[HISS] NiTaZn in P6_3/mmc (remark: without LO-TO splitting): highest phonon wavenumber at q = 0 (without LO–TO splitting) = 242 cm^-1
[PET-OMAD-S (machine-learned potential)] Nb8Ni3Ru in C2/m (remark: without LO-TO splitting): highest phonon wavenumber at q = 0 (without LO–TO splitting) = 246 cm^-1
[PET-MAD-S 1.6 (machine-learned potential)] GaNbO4 in C2/m, +4.5% biaxial strain in the (010) plane (remark: without LO-TO splitting): highest phonon wavenumber at q = 0 (without LO–TO splitting) = 842 cm^-1
[PET-OMat-S (machine-learned potential)] Ca4IrLa4Ru in I4/mmm, under biaxial strain of -1% in the (001) plane (remark: without LO-TO splitting): highest phonon wavenumber at q = 0 (without LO–TO splitting) = 214 cm^-1
[PBEsol] AsNb4P3 in C2 (remark: without LO-TO splitting): highest phonon wavenumber at q = 0 (without LO–TO splitting) = 404 cm^-1
[r2SCAN] CoCuPt in P4/nmm (remark: without LO-TO splitting): highest phonon wavenumber at q = 0 (without LO–TO splitting) = 258 cm^-1
[PET-OMat-S (machine-learned potential)] Si3Sn2 in Cm (remark: without LO-TO splitting): highest phonon wavenumber at q = 0 (without LO–TO splitting) = 457 cm^-1
[PET-MAD-S 1.6+D3(BJ) (machine-learned potential)] magnesium pyrovanadate in C2/m (remark: without LO-TO splitting): highest phonon wavenumber at q = 0 (without LO–TO splitting) = 902 cm^-1
[PBEsol] Sc3In3Al2N8 in P2/m, -3% uniaxial strain along [010], other dimensions held (remark: without LO-TO splitting): highest phonon wavenumber at q = 0 (without LO–TO splitting) = 682 cm^-1
[LDA] CSiSn2 in P3m1, +2% uniaxial deformation along [0001] (remark: without LO-TO splitting): highest phonon wavenumber at q = 0 (without LO–TO splitting) = 531 cm^-1
[HSE06] FrYSe2 in R-3m, +1.6% uniaxial strain along [11-20], other dimensions held (remark: without LO-TO splitting): highest phonon wavenumber at q = 0 (without LO–TO splitting) = 199 cm^-1
[PBEsol] 2H delafossite CuO2Y, P = 10 GPa (remark: without LO-TO splitting): highest phonon wavenumber at q = 0 (without LO–TO splitting) = 791 cm^-1
[r2SCAN] Ba4Si2SeS7 in P1 (remark: without LO-TO splitting): highest phonon wavenumber at q = 0 (without LO–TO splitting) = 534 cm^-1
[optPBE-vdW] Ti3Te2 in I4/mmm (remark: without LO-TO splitting): highest phonon wavenumber at q = 0 (without LO–TO splitting) = 276 cm^-1
[PBEsol] Sc2Ru3Ir in R-3m (remark: without LO-TO splitting): highest phonon wavenumber at q = 0 (without LO–TO splitting) = 300 cm^-1
[MACE-MPA-0 (machine-learned potential)] Al4Ba2Ga3InSr2 in I4mm (remark: without LO-TO splitting): highest phonon wavenumber at q = 0 (without LO–TO splitting) = 225 cm^-1
[rVV10] Ge2SSe2Te in P3m1 (remark: without LO-TO splitting): highest phonon wavenumber at q = 0 (without LO–TO splitting) = 314 cm^-1
[HSE12] Cu2HgZr in Fm-3m, with the lattice vectors of ZrCu2Zn (remark: without LO-TO splitting): highest phonon wavenumber at q = 0 (without LO–TO splitting) = 234 cm^-1
[r2SCAN+D3(BJ)] BrIO2Y2 in P4mm, [110]–[001] shear strain: +2.25% (remark: without LO-TO splitting): highest phonon wavenumber at q = 0 (without LO–TO splitting) = 531 cm^-1
[PET-MAD-S 1.6 (machine-learned potential)] IrPt10Rh in C2/m, +4.5% biaxial strain in (001), no Poisson relaxation (remark: without LO-TO splitting): highest phonon wavenumber at q = 0 (without LO–TO splitting) = 148 cm^-1
[r2SCAN] Cd2B in P-3m1 (remark: without LO-TO splitting): highest phonon wavenumber at q = 0 (without LO–TO splitting) = 589 cm^-1
[PBEsol] YNi2Ga in P63/mmc (remark: without LO-TO splitting): highest phonon wavenumber at q = 0 (without LO–TO splitting) = 255 cm^-1
[SevenNet-l3i5+D3(BJ) (machine-learned potential)] Sr2HFCl2 in P-4m2 (remark: without LO-TO splitting): highest phonon wavenumber at q = 0 (without LO–TO splitting) = 980 cm^-1
[r2SCAN+rVV10] GaSc3SeTe5 in Pm (remark: without LO-TO splitting): highest phonon wavenumber at q = 0 (without LO–TO splitting) = 268 cm^-1
[SevenNet-0+D3(BJ) (machine-learned potential)] Cd3HgMn2Te6 in P3m1 (remark: not the ground state; without LO-TO splitting): highest phonon wavenumber at q = 0 (without LO–TO splitting) = 184 cm^-1
[PBEsol] NaLi2SeCl in I4mm (remark: without LO-TO splitting): highest phonon wavenumber at q = 0 (without LO–TO splitting) = 413 cm^-1
[HSE06] AgNi2Sb in Fm-3m (remark: without LO-TO splitting): highest phonon wavenumber at q = 0 (without LO–TO splitting) = 194 cm^-1
[HSE06] CoPtZnZr in F-43m, with the lattice vectors of ZrCoNiZn (remark: without LO-TO splitting): highest phonon wavenumber at q = 0 (without LO–TO splitting) = 269 cm^-1
[PET-OMat-S (machine-learned potential)] F6MoSr in P312 (remark: without LO-TO splitting): highest phonon wavenumber at q = 0 (without LO–TO splitting) = 585 cm^-1
[SG4] BaCu2Mg2 in I4/mmm, -1.5% uniaxial deformation along [001] (remark: without LO-TO splitting): highest phonon wavenumber at q = 0 (without LO–TO splitting) = 248 cm^-1
[SevenNet-0 (machine-learned potential)] CdCu2SSiTe3 in Cm (remark: without LO-TO splitting): highest phonon wavenumber at q = 0 (without LO–TO splitting) = 443 cm^-1
[r2SCAN] AsAuLa in P6_3/mmc (remark: without LO-TO splitting): highest phonon wavenumber at q = 0 (without LO–TO splitting) = 190 cm^-1